First-principles data

Compound & System & Method & Remark & Result \\
\hline
amorphous InGaZnO$_4$ cooled from the melt at 270 K/ps & O atom (neighbours Ga at 1.87 Å (which has 4 O), In at 2.07 Å (5 O), In at 2.14 Å (5 O); 2.31 Å from the defect) at an O vacancy holding one H (charge +1; as H on metal; the missing O was bonded to 2 In and 1 Ga; nearest metals Ga at 1.9 Å, In at 2.1 Å, In at 2.5 Å, Ga at 3.5 Å and In at 3.5 Å) & LAK on r²SCAN geometries & such values missed their lab check; a learned potential made the glass & quadrupole coupling C_Q of ¹⁷O 4.78 MHz; field-gradient asymmetry η 0.22 \\
amorphous phase of In-Ga-Zn-O with 2:2:1 cation stoichiometry & O atom (bonded to 2 In, 1 Ga and 1 Zn; to 1 In, 1 Ga and 1 Zn without the defect; 3.49 Å from the defect) at interstitial H (charge +1; as a hydroxyl; nearest metals Zn at 2.5 Å, Zn at 2.7 Å, Ga at 2.8 Å, In at 2.8 Å and In at 2.9 Å) & LAK on r²SCAN geometries & such values missed their lab check; a learned potential made the glass & quadrupole coupling C_Q of ¹⁷O -2.76 MHz \\
amorphous In-Ga-Zn oxide (In:Ga:Zn = 1:1:2) & O atom (bonded to 1 In and 2 Ga; 2.40 Å from the defect) at an O vacancy (charge +2; the missing O was bonded to 1 Ga and 2 Zn; nearest metals Zn at 1.9 Å, Zn at 2.1 Å, Ga at 2.6 Å, Ga at 3.1 Å and Zn at 3.2 Å) & LAK on r²SCAN geometries & such values missed their lab check; a learned potential made the glass & quadrupole coupling C_Q of ¹⁷O -4.67 MHz \\
a-In-Zn-O (cation ratio In:Zn = 1:3) & O atom (bonded to 1 In and 3 Zn; to 1 In and 4 Zn without the defect; 3.30 Å from the defect) at an O vacancy holding two H (charge +2; as one H on metal and a hydroxyl; the missing O was bonded to 1 In and 3 Zn; nearest metals Zn at 1.9 Å, Zn at 1.9 Å, In at 2.4 Å, Zn at 2.5 Å and Zn at 3.0 Å) & LAK on r²SCAN geometries & such values missed their lab check; a learned potential made the glass & quadrupole coupling C_Q of ¹⁷O 2.13 MHz \\
amorphous In-Ga-Zn oxide (In:Ga:Zn = 2:1:1) & O atom (bonded to 1 In, 2 Ga and 1 Zn at 1.84 to 2.44 Å), defect-free, quenched sample 2 & r²SCAN & such values missed their lab check; a learned potential made the glass & quadrupole coupling C_Q of ¹⁷O -3.43 MHz; field-gradient asymmetry η 0.80 \\
amorphous phase of In-Ga-Zn-O with 10:1:1 cation stoichiometry & O atom (bonded to 3 In; 3.20 Å from the defect) at an O vacancy (charge +2; the missing O was bonded to 2 In and 1 Zn; nearest metals In at 2.1 Å, Zn at 2.2 Å, In at 2.6 Å, In at 3.3 Å and In at 3.4 Å) & r²SCAN & such values missed their lab check; a learned potential made the glass & quadrupole coupling C_Q of ¹⁷O 5.11 MHz; field-gradient asymmetry η 0.10 \\
amorphous In2O3 & O atom (bonded to 3 In; to 4 In without the defect; 3.55 Å from the defect) at interstitial H (charge -1; as H on metal; nearest metals In at 1.8 Å, In at 2.2 Å, In at 2.8 Å, In at 3.4 Å and In at 3.5 Å) & r²SCAN & such values missed their lab check; a learned potential made the glass; usually not the lowest form at this charge & quadrupole coupling C_Q of ¹⁷O 3.26 MHz; field-gradient asymmetry η 0.21 \\
a-In-Ga-O (cation ratio In:Ga = 2:1) & O atom (bonded to 3 In and 1 Ga; 3.05 Å from the defect) at an O vacancy holding one H (charge +1; as H on metal; the missing O was bonded to 2 In and 1 Ga; nearest metals In at 1.9 Å, In at 2.1 Å, Ga at 2.6 Å, Ga at 3.1 Å and Ga at 3.3 Å) & r²SCAN & such values missed their lab check; a learned potential made the glass & quadrupole coupling C_Q of ¹⁷O -2.33 MHz; field-gradient asymmetry η 0.44 \\
a-In-Zn-O (cation ratio In:Zn = 1:5) & O atom (bonded to 1 In and 3 Zn; 3.65 Å from the defect) at interstitial H (charge -1; as a hydroxyl; nearest metals Zn at 2.3 Å, Zn at 2.3 Å, In at 2.5 Å, Zn at 2.6 Å and Zn at 2.6 Å) & LAK on r²SCAN geometries & such values missed their lab check; a learned potential made the glass; it may ionize in a larger cell; metals trap two of the electrons, and in HSE06 such forms are almost never as stable as charge +1; includes a lasting rearrangement of the glass & quadrupole coupling C_Q of ¹⁷O -2.39 MHz \\
amorphous phase of In-Ga-Zn-O with 3:2:1 cation stoichiometry & O atom (bonded to 1 In, 2 Ga and 1 Zn; 2.74 Å from the defect) at an O vacancy holding two H (charge 0; as two H on metals; the missing O was bonded to 2 In, 1 Ga and 1 Zn; nearest metals Zn at 1.9 Å, Ga at 2.1 Å, In at 2.5 Å, In at 3.1 Å and In at 3.6 Å) & r²SCAN & such values missed their lab check; a learned potential made the glass & quadrupole coupling C_Q of ¹⁷O 1.54 MHz; field-gradient asymmetry η 0.30 \\
a-In-Zn-O (cation ratio In:Zn = 2:1) & O atom (bonded to 4 In at 2.16 to 2.32 Å), defect-free, melt-quenched sample 1 & LAK on r²SCAN geometries & such values missed their lab check; a learned potential made the glass & quadrupole coupling C_Q of ¹⁷O -1.81 MHz \\
a-In-Ga-O (cation ratio In:Ga = 1:1) & O atom (bonded to 3 In and 1 Ga; 2.85 Å from the defect) at an O vacancy holding two H (charge +2; as one H on metal and a hydroxyl; the missing O was bonded to 1 In and 2 Ga; nearest metals Ga at 1.6 Å, In at 2.1 Å, Ga at 2.7 Å, Ga at 3.0 Å and In at 3.2 Å) & r²SCAN & such values missed their lab check; a learned potential made the glass; the sign means little, as η is near 1 & quadrupole coupling C_Q of ¹⁷O 2.64 MHz; field-gradient asymmetry η 0.91 \\
amorphous phase of In-Ga-Zn-O with 4:2:3 cation stoichiometry & O atom (bonded to 2 In and 1 Ga; 3.76 Å from the defect) at an O vacancy (charge 0; the missing O was bonded to 1 In, 1 Ga and 1 Zn; nearest metals Ga at 1.5 Å, In at 1.7 Å, Zn at 2.3 Å, In at 3.2 Å and Zn at 3.4 Å) & HSE06 on r²SCAN geometries & such values missed their lab check; a learned potential made the glass & quadrupole coupling C_Q of ¹⁷O 4.48 MHz \\
a-Ga-Zn-O (cation ratio Ga:Zn = 1:5) & O atom (bonded to 4 Zn; 2.89 Å from the defect) at interstitial H (charge -1; as H on metal; nearest metals Zn at 1.6 Å, Zn at 2.7 Å, Zn at 2.8 Å, Zn at 3.0 Å and Zn at 3.2 Å) & HSE06 on r²SCAN geometries & such values missed their lab check; a learned potential made the glass; usually not the lowest form at this charge; includes a lasting rearrangement of the glass & quadrupole coupling C_Q of ¹⁷O 2.78 MHz \\
amorphous phase of In-Ga-Zn-O with 1:2:1 cation stoichiometry & O atom (bonded to 2 Ga and 1 Zn at 1.82 to 2.00 Å), defect-free, melt-quenched sample 4 & r²SCAN with semicore states & such values missed their lab check; a learned potential made the glass & quadrupole coupling C_Q of ¹⁷O 5.23 MHz \\
a-Ga-Zn-O (cation ratio Ga:Zn = 5:1) & O atom (bonded to 2 Ga and 1 Zn; 3.84 Å from the defect) at interstitial H (charge +1; as a hydroxyl; nearest metals Ga at 2.5 Å, Ga at 2.5 Å, Zn at 2.5 Å, Zn at 2.5 Å and Ga at 2.6 Å) & r²SCAN & such values missed their lab check; a learned potential made the glass; includes a lasting rearrangement of the glass & quadrupole coupling C_Q of ¹⁷O 4.86 MHz; field-gradient asymmetry η 0.27 \\
amorphous phase of In-Ga-Zn-O with 1:3:6 cation stoichiometry & O atom (bonded to 2 Ga and 1 Zn at 1.84 to 1.94 Å), defect-free, melt-quenched sample 3 & LAK on r²SCAN geometries & such values missed their lab check; a learned potential made the glass & quadrupole coupling C_Q of ¹⁷O 5.19 MHz \\
amorphous phase of In-Ga-Zn-O with 5:1:6 cation stoichiometry & O atom (bonded to 2 Ga and 1 Zn at 1.82 to 1.95 Å), defect-free, melt-quenched sample 4 & LAK on r²SCAN geometries & such values missed their lab check; a learned potential made the glass & quadrupole coupling C_Q of ¹⁷O 4.91 MHz \\
amorphous In-Ga-Zn oxide (In:Ga:Zn = 1:3:2) & O atom (bonded to 1 In and 2 Ga; 3.77 Å from the defect) at interstitial H (charge -1; as H on metal; nearest metals Ga at 1.6 Å, Zn at 1.8 Å, Ga at 3.0 Å, Ga at 3.3 Å and Zn at 3.4 Å) & LAK on r²SCAN geometries & such values missed their lab check; a learned potential made the glass; usually not the lowest form at this charge & quadrupole coupling C_Q of ¹⁷O 4.78 MHz \\
a-Ga-Zn-O (cation ratio Ga:Zn = 1:1) & O atom (bonded to 1 Ga and 3 Zn; 3.11 Å from the defect) at interstitial H (charge -1; as a hydroxyl; nearest metals Ga at 2.4 Å, Zn at 2.4 Å, Zn at 2.7 Å, Zn at 3.1 Å and Zn at 3.2 Å) & HSE06 on r²SCAN geometries & such values missed their lab check; a learned potential made the glass; metals trap two of the electrons, and in HSE06 such forms are almost never as stable as charge +1; includes a lasting rearrangement of the glass & quadrupole coupling C_Q of ¹⁷O -1.95 MHz \\
a-In-Zn-O (cation ratio In:Zn = 5:1) & O atom (bonded to 3 In and 1 Zn; to 4 In and 1 Zn without the defect; 3.24 Å from the defect) at an O vacancy holding one H (charge +1; as H on metal; the missing O was bonded to 4 In; nearest metals In at 2.0 Å, In at 2.2 Å, In at 2.8 Å, In at 3.0 Å and In at 3.6 Å) & LAK on r²SCAN geometries & such values missed their lab check; a learned potential made the glass & quadrupole coupling C_Q of ¹⁷O 1.10 MHz \\